First-principles data

At the r2SCAN+rVV10 level, CdZn2Hg3S3Se3 (P31m, #157) (remark: doubtful: it includes the strain energy of another functional's geometry) shows a formation energy of -0.53 eV/atom. At the r²SCAN level, an As-for-Ge substitution (AsGe) in Pd2SrGe2 (I4/mmm, #139) (x_As = 25%) shows a lattice constant a of 4.403 Å, a lattice constant c of 10.25 Å, a mean distance from the doped site to its 5 nearest neighbours of 2.583 Å and a change in volume per atom of -0.233 %. At the GGA-PBE level, a Fe-for-Ga substitution (FeGa) (next to 4 P) in Ga3P2As (P3m1, #156) (1-in-12 replacement) (remark: doubtful: the moment doesn't fit the electron count, so bands are partly filled on this k-mesh) shows a net spin moment of the cell of 2.222 μB and a largest spin moment on one atom of 1.999 μB. At the r²SCAN level, a N-for-O substitution (NO) (next to 2 Al and 2 Hf) in ordered Al2Hf0.5Ti0.5O5 (Amm2, #38) (x_N = 5%) shows a net spin moment of the cell of 0.999 μB and a largest spin moment on one atom of 0.525 μB. At the RPBE level, a Co-for-Fe substitution (CoFe) in pyrite FeS2 (1-in-8 replacement) (remark: doubtful) shows a net spin moment of the cell of 0.294 μB and a largest spin moment on one atom of 0.159 μB. Measurements on HfO2 (phase not stated) find an electron affinity of 2.5 eV. At the GGA-PBEsol level, the HfO2(100) surface (Pca21, #29) (slab thickness = 5.2 Å) shows an electron affinity of 1.79 eV. According to LDA, ScNaSTe (R3m, #160) has an elastic Debye temperature of 315.9 K. At the r²SCAN level, a 2D sheet of Pt2PdSeS5 (remark: doubtful) shows an ionization energy of 6.57 eV. According to AM05, Al substituting for Sn in HfZrGeSnO8 (I-4) (1 in 4) has a net spin moment of the cell of 0.999 μB and a largest spin moment on one atom of 0.095 μB. According to GGA-PBEsol, a Cd-for-In substitution (CdIn) (site 1 of 4) in ordered InAs0.75Sb0.25 (R3m, #160) (x_Cd = 6.25%) has a lattice constant a of 4.357 Å, a lattice constant c of 43.30 Å, a mean distance from the doped site to its 4 nearest neighbours of 2.706 Å and a change in volume per atom of -0.506 %. According to GGA-PBEsol, the (001) surface of In (Fm-3m) (7.2 Å film) (remark: doubtful) has a density of states within about 0.2 eV of the Fermi level of 0.395 states/eV per atom. At the PET-OMat-S (machine-learned potential) level, the GaIn2As2Sb(11-20) surface (P3m1, #156) (slab thickness = 4.3 Å) shows a surface energy of 0.30 J/m2. According to PBE+D3(BJ), ordered In0.5Ga0.5S (R3m, #160) has a shear modulus (Hill average) of 19.97 GPa, a Young's modulus (Hill average) of 49.54 GPa, an elastic constant C11 of 90.02 GPa and an elastic constant C12 of 26.19 GPa. At the GGA-PBE level, SiC (Imm2, #44) (with +2.25% equibiaxial strain applied parallel to (110)) shows a lattice constant a of 3.079 Å, a lattice constant b of 3.166 Å and a lattice constant c of 4.478 Å. According to PBE+D3(BJ), a 2D sheet of MoTaSe4 (Cm, #8) (N = 4 layers) has a density of states within about 0.2 eV of the Fermi level of 0.558 states/eV per atom. According to GGA-PBE, the ordered Zr0.5Ti0.5Si2(110) surface (F222, #22) (slab thickness = 4.3 Å) (remark: doubtful: it includes the strain energy of another functional's geometry) has a surface energy of 1.83 J/m2. At the r²SCAN level, Bi substituting for Si in MnCoAlSi (F-43m) (1 in 8) (remark: doubtful) shows a density of states within about 0.4 eV of the Fermi level of 0.528 states/eV per atom. According to LDA, CrTiCl6 (C2, #5) has a largest spin moment on one atom of 2.855 μB. At the GGA-PBEsol level, neutral Lu on the La site (LuLa) (site 2 of 2) in Lu2Y2La2O9 (P3m1, #156) (45-atom simulation cell) shows a computed widest gap near the Fermi level of 3.656 eV and a computed gap between filled and empty levels of 3.656 eV. At the EAM (force field) level, PdPt3 (Pm-3m) shows a transverse speed of sound in a polycrystal of 1.824 km/s and an elastic Debye temperature of 249.6 K. At the GGA-PBE level, the (010) face of herzenbergite (SnS) (slab thickness = 8.1 Å) shows a mean distance to the nearest neighbour of 2.563 Å, a distance between the film's outermost nuclei of 5.940 Å and a shortest distance between two atoms of 2.521 Å. At the revPBE+D3(BJ) level, a Cu-for-Zn substitution (CuZn) (site 1 of 2) in ordered Mg0.25Cd0.25Zn0.5O (Pm, #6) (x_Cu = 12.5%) shows a net spin moment of the cell of 1 μB and a largest spin moment on one atom of 0.797 μB. At the GGA-PBEsol level, the InAu3(100) surface (Pmmn, #59) (slab thickness = 9.4 Å) shows a density of states within about 0.2 eV of the Fermi level of 0.424 states/eV per atom. At the rev-vdW-DF2 level, neutral Mo on the Se site (MoSe) (next to 3 Mo) in ordered W0.5Mo0.5Se2 (P-6m2, #187) (relative to the pure elements, supercell of 24 atoms) shows a formation energy of 4.96 eV. Measurements on bulk SiO2 (quartz, P3121) find a band gap of 9.0 eV (approximate). At the PBE+D3(BJ) level, the alpha-quartz SiO2(0001) surface (slab thickness = 9.2 Å) shows a computed band gap of 3.51 eV. According to GGA-PBE, the ZnHg2SSe2(010) surface (Cm, #8) (slab thickness = 6.3 Å) has an ionization energy of 5.58 eV. At the GGA-PBEsol level, the SnNiCu2(010) surface (P21/m, #11) (slab thickness = 6.4 Å) shows a density of states within about 0.2 eV of the Fermi level of 0.523 states/eV per atom. According to GGA-PBEsol, Ga substituting for Cd in zinc-blende CdS (F-43m) (1 in 16) has a lattice constant a of 5.826 Å and a change in volume per atom of -0.313 %. Measurements on MoCaO4 (I41/a) find a formation enthalpy of -1541.4 kJ/mol (single crystal, 298 K). At the TPSS level, MoCaO4 (I41/amd, #141) shows a formation energy of -2.50 eV/atom. At the HSE level, a 2D sheet of BiSc2SbSe4Te2 (Cm, #8) (1L nanosheet) shows a computed band gap of 1.85 eV. At the LDA level, a neutral As vacancy (VAs) (8-fold site) in ZrAs2 (Pnma, #62) (24-atom simulation cell) shows a mean outward shift of the defect site's first shell of neighbours of -0.066 Å and a largest shift of a host atom of 0.198 Å. According to LAK, the (001) face of tetrarooseveltite (BiAsO4) (slab thickness = 11.6 Å) has an ionization energy of 7.62 eV.